Computed values

We ran r²SCAN on an O atom (neighbours Zn at 1.83 Å (which has 3 O), Ga at 1.84 Å (4 O), In at 2.15 Å (6 O); 3.07 Å from the defect) at an O vacancy (charge +2; the missing O was bonded to 1 Ga and 3 Zn; nearest metals Ga at 2.3 Å, Zn at 2.6 Å, Zn at 3.1 Å, Zn at 3.5 Å and Ga at 3.6 Å) in a-InGaZnO4 (low density, 5.53 g/cc) (remark: such values missed their lab check; a learned potential made the glass) and found that its ¹⁷O quadrupole coupling constant (C_Q) is 3.85 MHz and its quadrupolar asymmetry parameter ηQ is 0.64.